| Formula | Symmetry | Case | Method | Remark | Result |
|---|---|---|---|---|---|
| wurtzite AlN | P63mc | Co on Al's site, charge -1, spin 3/2, about C3v symmetry, nucleus: Al with 4 N at 1.89 Å, 4.99 Å from the atom with the most spin | PBEsol on HSE06 geometries | the isotropic part lacks core polarization | ²⁷Al isotropic hyperfine coupling constant 1.72 MHz; axial part b of the aluminum-27 hyperfine interaction (A∥ = A_iso + 2b) 0.29 MHz |
| bare InP(110) | - | Si atom (in Cl5Si2; bonded to 3 Cl and Si) of reacted Si2Cl6 (split into Cl5Si2 (on P) and Cl (on In)), coverage 0.68 per nm² | PBEsol ΔSCF on r2SCAN+rVV10 geometries | not checked against measurements; other products may be lower | Si 2p3/2 core-level shift (CLS) from the line of Si with bonds to 3 Cl and to Si in gas-phase Si2Cl6 -1.33 eV |
| isolated Al adatom at the A-type step (square microfacet) of Rh(111) | - | - | DFT (PBEsol) | - | d(Rh)_min at the bottom of the step 2.46 Å; atoms-in-molecules (Bader) charge at the step foot 1.42 e; magnitude of the Hirshfeld-partitioned spin moment at the step foot 0.00 μ_B |
| a-In–Ga–Zn–O with cation ratio In:Ga:Zn = 3:2:1 | - | O atom (bonded to 3 In and 1 Ga; 3.96 Å from the defect) at an O vacancy (charge 0; the missing O was bonded to 3 In; nearest metals In at 1.9 Å, In at 1.9 Å, In at 2.5 Å, In at 3.0 Å and Ga at 3.4 Å) | HSE06 on r2SCAN geometries | such values missed their lab check; a learned potential made the glass | oxygen-17 quadrupolar coupling C_Q 3.48 MHz |
| a-In–Ga–Zn–O with cation ratio In:Ga:Zn = 2:1:3 | - | Zn atom (neighbours O at 1.89, 1.93, 2.10 and 2.12 Å; nearest metal Zn at 2.89 Å; 2.23 Å from the defect) at an O vacancy holding one H (charge 0; as H on metal; the missing O was bonded to 1 In and 2 Zn; nearest metals Zn at 1.9 Å, In at 2.2 Å, Zn at 2.2 Å, In at 2.8 Å and Zn at 3.1 Å) | HSE06 on r2SCAN geometries | a learned potential made the glass; it may ionize in a larger cell; this form is never the stable one in HSE06 | s contribution to the local spin moment in the PAW sphere 0.006 electrons; p component of the local spin magnetization in the PAW sphere 0.018 electrons; local d spin magnetization in the PAW sphere 0.017 electrons |
| gas-phase dissociative electron attachment e⁻ + Nb(SiMe3)F4 → NbF4 + SiMe3⁻ | - | - | B2GP-PLYP-D3(BJ)//ωB97X-D3(BJ) | not checked against measurements | thermochemical threshold Eth(0 K) 1.34 eV |
| the aqueous cleavage of the Sc-O bond of ScCl2(H2O)-OSc(OH)2(H2O) (a cluster model of Sc2O3) by HF with H3O⁺ | - | 3 further explicit waters, etchant at 1 mol/L, its parts already together, a path on which the metal first binds the new group | r2SCAN-D4/SMD//B3LYP-D4 | this method missed its lab check; the change with temperature is unreliable; the metal has fewer neighbors than in many solids, so may react far more easily than its film; the metal may hold too few waters; ωB97M-V's barriers on metals are below measured ones; forms with a further bridge, which can be much lower, were left out | log10 of the per-bond transition state theory rate in s⁻¹ at 80 °C with 1 M preformed etchant complex 6.7 |
| InAs | F-43m | in tension along [210], other stresses relaxed | DFT (r2SCAN) | - | volume change at 26.2% tensile strain 3.1 %; volume change at 27.5% tensile strain 0.0 % |
| vacant O site near the junction of GeO2 with the (001) surface of Ge | - | depth 2.7 Å from interface 1 into amorphous GeO2, site bonded to 2 Ge, EF at VBM(Ge), relative to gas-phase O2 molecules | hybrid DFT (HSE06) | one site in one model; not checked against measurements | defect formation energy in charge state 0 3.43 eV |
| amorphous In-Ga oxide (In:Ga = 1:5) | - | Ga atom (neighbours O at 1.85, 1.85 and 1.95 Å; H at 1.54 Å; nearest metal In at 2.95 Å; 1.54 Å from the defect) at an O vacancy holding one H (charge -1; as H on metal; the missing O was bonded to 1 In and 2 Ga; nearest metals In at 1.8 Å, Ga at 2.0 Å, Ga at 2.2 Å, Ga at 3.3 Å and Ga at 3.5 Å) | DFT (r2SCAN) | not checked against measurements; a learned potential made the glass; metals trap two of the electrons, and in HSE06 such forms are almost never as stable as charge +1; without the cell's charged background, about 0.2 eV higher per unit of positive charge; with the core hole its sign may differ | initial-state Ga 1s core-level shift (CLS) from the mean Ga binding energy in the defect-free film -0.22 eV; Ga 1s binding energy shift in the initial-state approximation, relative to the same atom without the defect -0.22 eV |
| Al substituting for Si at the tetragonal WSi2(110)/Ta-terminated WC-type TaN(0001) coincidence interface | - | solute on the most compressed Si site, one per 0.71 nm², 4:9 cell match, 0.2° rotation, TaN strain 3.1% and 2.3% | DFT (r2SCAN) | not checked against measurements; an idealized interface, with no sites tried inside the TaN | energy of the segregated solute minus that of the solute on a substitutional site in bulk WSi2 0.12 eV |
| adsorbate-free Mo(110) | - | band of the C-H stretch of CH bonded to two C and two Mo (the higher in wavenumber of 2 such; one mode per cell) at the reacting site after the step aniline → NHPh* + H* (aniline dissociates at a bond to H), 1.1 nm² surface cell | r2SCAN+rVV10 | the product may have lower forms | average interatomic distance in the bonds that stretch 1.087 Å; Cartesian spring constant between the bonded atoms along the internuclear axis 31.8 eV/Å² |
| a-In–Ga–Zn–O with cation ratio In:Ga:Zn = 5:1:3 | - | O atom (bonded to 2 In and 1 Ga; 3.28 Å from the defect) at an O vacancy (charge +2; the missing O was bonded to 2 In and 2 Zn; nearest metals Zn at 2.4 Å, In at 2.6 Å, Zn at 2.6 Å, In at 2.7 Å and In at 3.3 Å) | LAK on r2SCAN geometries | such values missed their lab check; a learned potential made the glass; includes a lasting rearrangement of the glass | oxygen-17 quadrupolar coupling C_Q 3.63 MHz |
| the reactant complex of the gas-phase protolysis HfI4 + H2O2 → Hf(OOH)I3 + HI | - | singlet | ωB97X-D3(BJ) | - | H–I distance (bond formed in the reaction) 2.59 Å; Mayer bond order of the H–I bond formed in the reaction 0.09 |
| monoclinic zirconia | P21/c, No. 14 | substitutional fluorine on the oxygen site, 4e site, 3 Zr + 1 O neighbors, mean distance 2.21 Å | hybrid DFT (HSE06) | - | nearest-neighbor F-Zr distance (charge state 0) 2.14 Å; F off-site displacement, q = 0 0.11 Å |
| cubic boron arsenide | F-43m, No. 216 | substitutional titanium on the boron site, global-minimum configuration found for each charge state | hybrid DFT (HSE06) | not checked against measurements | minimum principal component of the elastic dipole tensor for q = 0 (positive = expansive) 17.7 eV; second-largest principal component of the elastic dipole tensor for charge state 0 (positive if the defect expands the lattice) 17.7 eV; maximum eigenvalue of the elastic dipole tensor Pij for q = 0 (positive = expansive) 21.5 eV |
| non-crystalline Ga-Zn oxide of metal composition Ga:Zn = 2:1 | - | Zn atom (bonded to 4 O; 3.73 Å from the defect) at interstitial H (charge -1; as H on metal; nearest metals Zn at 1.7 Å, Ga at 1.7 Å, Ga at 2.8 Å, Ga at 3.0 Å and Ga at 3.4 Å) | DFT (r2SCAN) | such values missed their lab check; a learned potential made the glass; usually not the lowest form at this charge | zinc-67 quadrupolar coupling C_Q 15.3 MHz; quadrupole asymmetry parameter η 0.32 |
| non-crystalline In-Zn oxide of metal composition In:Zn = 2:1 | - | O atom (bonded to 3 In at 2.05 to 2.09 Å), non-defective cell, melt-quench realization 7 | DFT (r2SCAN) | such values missed their lab check; a learned potential made the glass | oxygen-17 quadrupolar coupling C_Q 3.00 MHz; quadrupole asymmetry parameter η 0.62 |
| Al(CH3)3(ads) on Pt(111) | - | - | rev-vdW-DF2 | this method missed its lab check on binding energies; a bond is so stretched that an adsorbate may be little more than its pieces | ΔG_ads (harmonic approximation, 200 °C, 10 Pa) -1.24 eV; ΔG_ads (harmonic approximation, 300 °C, 10 Pa) -0.95 eV; ΔG_ads (harmonic approximation, 400 °C, 10 Pa) -0.66 eV |
| reaction N2H4* → 2 NH2* on Ir(111) precovered with 1.9 hfac per nm² | - | 1.61 nm² cell, hfac: hexafluoroacetylacetonate | harmonic transition-state theory on optB88-vdW//rev-vdW-DF2 | the same calculation in rev-vdW-DF2 missed its lab check on clean surfaces' barriers; the barrier may be too low, as DFT didn't follow the whole path; any barrier to entering the layer is left out | log₁₀ of the reaction probability per gas-surface collision at 300 °C, without blocking by the layer 0.0 |
| Si(CH3)3–OSiH3 + H3PO4·H3O⁺ (aqueous Si–O cleavage, low-k OSG cluster model) | - | direct mechanism with no adduct intermediate, 3 additional explicit waters, preformed etchant complex at 1 mol/L | LC-ωPBE-D3(BJ)/SMD//B3LYP-D4 | this method missed its lab check | overall free-energy barrier ΔG‡ (25 °C, largest climb from the reactants or any earlier minimum) 94.3 kJ mol⁻¹; log10 of the per-bond transition state theory rate in s⁻¹ at 25 °C with 1 M preformed etchant complex -3.7 |
| P42/nmc tetragonal ZrO2 containing 3.12% barium and 3.12% tungsten on the metal sites | - | stress-free, Zr30BaWO64 SQS supercell, one configuration | DFT (r2SCAN) | the same calculation in r2SCAN+rVV10 missed its lab check | energy above the polar orthorhombic phase (Pca2_1) 8.6 meV per formula unit |
| C2H5 adsorbed on Ru(0001) already carrying 9.8 O adatoms per square nanometre | - | supercell area of 1.02 nm² | r2SCAN+rVV10//rev-vdW-DF2 | the same calculation in rev-vdW-DF2 missed its lab check on clean surfaces; the layer rearranges into a higher form than its reference, and a lower one may exist | reaction energy of formation from gaseous CH4 and gaseous H2 1.18 eV; coverage-induced change in adsorption energy from the clean surface (positive if weaker) 0.46 eV |
| monoclinic HfO2 | P21/c | C on O's site next to interstitial Cu, charge 0, spin 1/2, on the O site with 4 Hf at a mean 2.20 Å, about C1 symmetry, nucleus: Cu with 1 C at 1.87 Å, 2 O at 1.91 to 1.98 Å and 3 Hf at 2.59 to 2.72 Å, part of the defect, 1.87 Å from the atom with the most spin | PBEsol on HSE06 geometries | - | net spin within the atom's Voronoi cell 0.127 electrons |